Computed values

Within HSE06 (relaxed in HSE06), the N_O defect in a-In-Ga-Zn-O with a cation ratio of In:Ga:Zn = 1:3:2 (E$_F$ at CBM, vs. ½N$_2$ and ½O$_2$, original O-site coordination: 1 Ga (1.82 Å) + 3 Zn (1.99, 2.00, 2.02 Å)) (remark: a learned potential made the glass; not checked against measurements, and a related check on crystals missed; one site in one model) is found to have an E$_f$ (q = +1) of 6.11 eV, an E$_f$ (q = 0) of 5.00 eV and an E$_f$ (q = -1) of 3.58 eV.

Within r2SCAN meta-GGA, N on O's site in amorphous In-Ga oxide (In:Ga = 1:5) (at an O site originally bonded to Ga at 1.80 Å, Ga at 1.85 Å, Ga at 1.95 Å, Fermi level at the conduction band minimum, against ½N2 and ½O2) (remark: a learned potential made the glass; not checked against measurements, and a related check on crystals missed; one site in one model) is found to have an E$_f$ (q = +1) of 6.56 eV and an E$_f$ (q = -1) of 4.18 eV.

Within r²SCAN+rVV10//rev-vdW-DF2, cyclo-CCHCHCHCHCH_ads at the Pt(111) surface (remark: the same calculation in rev-vdW-DF2 missed its lab check) is found to have a formation energy with CH$_4$(g) and H$_2$(g) as reference states of 6.07 eV.

Within HISS, interstitial chlorine in amorphous indium gallium oxide (In:Ga = 2:1) (at a site where it relaxes in charge state -1 to a chloride ion with Cl–In bond lengths of 2.61, 2.61 and 2.89 Å, Fermi level at the CBM, relative to ½Cl$_2$) (remark: a learned potential made the glass; not checked against measurements; one site in one model) is found to have an E$_f$ (q = -1) of -0.71 eV.

OH adsorbed on Cl-precovered Mo(110) with 5.3 Cl atoms per nm² (in-plane cell area 1.12 nm²) was studied in rev-vdW-DF2 (remark: this method missed its lab check on clean surfaces), where its formation energy with H$_2$O(g) and H$_2$(g) as reference states equals -1.09 eV and its weakening of adsorption relative to the clean surface (positive if weaker) equals 0.33 eV.

cyclo[CH(SiCl2)CHCHCHCH] adsorbed on Si-terminated MnP-type RhSi(011) (axes b < a < c) was studied in RPBE//rev-vdW-DF2 (remark: the same calculation in rev-vdW-DF2 missed its lab check), where its formation energy with HCl(g), SiH$_4$(g), CH$_4$(g) and H$_2$(g) as reference species equals 4.27 eV.

Al(CH$_3$CH(CH$_2$)CH$_3$)(CH$_3$) adsorbate on Al$_3$Ta(110) with Al termination was studied in r²SCAN+rVV10//rev-vdW-DF2 (remark: the same calculation in rev-vdW-DF2 missed its lab check), where its formation energy referenced to solid Al and gas-phase CH$_4$ and H$_2$ equals 2.72 eV.

an intact O$_2$ molecule in the interstitial space of amorphous In–Ga–Zn oxide (In/Ga/Zn = 1/4/1) (E$_F$ = E$_{CBM}$, with respect to O$_2$(g), site bordering a void, geometry at charge 0: spin-triplet O$_2$, both O atoms without metal bonds) was studied in HSE06 (relaxed in HSE06) (remark: a learned potential made the glass; not checked against measurements, and a related check on crystals missed; without dispersion; one site in one model), where its E$_f$ (q = 0) equals 1.27 eV, its E$_f$ (q = -1) equals 0.31 eV and its E$_f$ (q = -2) equals -0.19 eV.

cyclo-C(CH)CH(O)CHCCCH_ads at the Ru(10-11) surface was studied in optB88-vdW//rev-vdW-DF2 (remark: the same calculation in rev-vdW-DF2 missed its lab check), where its E$_{form}$ (ref. CH$_4$(g), H$_2$O(g), H$_2$(g)) equals 6.80 eV.

cyclo-CH$_2$CH$_2$CH$_2$CH$_2$CH_ads at the Ir(111) surface was studied in RPBE//rev-vdW-DF2 (remark: the same calculation in rev-vdW-DF2 missed its lab check), where its formation energy with CH$_4$(g) and H$_2$(g) as reference states equals 5.11 eV.

Within HSE06 hybrid DFT, H_i in the interfacial region of Si$_3$N$_4$ on Si(001) (0.5 Å into the Si from interface 1, bonded to 1 N at charge +1, bonded to 2 Si at charge -1, Fermi level at the VBM of Si, against H2 molecules) (remark: one site in one model; the H stays a proton, with its electrons on the stack's own atoms; not checked against measurements) is found to have an E$_f$ (q = 0) of 1.08 eV.

AlH(N(CH3)3) adsorbed on Al-terminated γ-TiAl(110) was studied in RPBE//rev-vdW-DF2 (remark: the same calculation in rev-vdW-DF2 missed its lab check), where its formation energy ΔE$_f$ with respect to solid aluminum and gaseous CH$_4$, NH$_3$ and H$_2$ equals 2.69 eV.

Within rev-vdW-DF2, SiN(CH$_3$)$_2$ on Si-terminated CoSi$_2$(111) (remark: this method missed its lab check) is found to have a formation energy with CH$_4$(g), NH$_3$(g), SiH$_4$(g) and H$_2$(g) as reference species of 0.64 eV.

interstitial O in amorphous In-Ga-Zn oxide (In:Ga:Zn = 3:1:2) (at a site where it rests at charge 0 as a peroxide ion, with O bonded to Zn at 2.16 Å, In at 2.21 Å, In at 2.40 Å, and O bonded to In at 2.12 Å, In at 2.25 Å, Fermi level at the conduction band minimum, against ½O2) was studied in HISS (remark: a learned potential made the glass; not checked against measurements, and a related check on crystals missed; a single hole may be bound too weakly; one site in one model; includes a lasting rearrangement of the glass), where its E$_f$ (q = -1) equals -0.36 eV.

Within RPBE//rev-vdW-DF2, SiOC(CF$_3$)(CHC(CF$_3$)(O)) adsorbed on the Rh(211) surface (remark: the same calculation in rev-vdW-DF2 missed its lab check) is found to have a formation energy with respect to gaseous H$_2$O, CH$_4$, SiH$_4$, HF and H$_2$ of 8.93 eV.

substitutional Cl on the O site in amorphous Ga-Zn-O (Ga:Zn = 1:5) (averaged over sites, E$_F$ = CBM, ½Cl$_2$ and ½O$_2$ references) was studied in HISS (remark: a learned potential made the glass; not checked against measurements), where its E$_f$ (q = +1) equals 2.46 eV.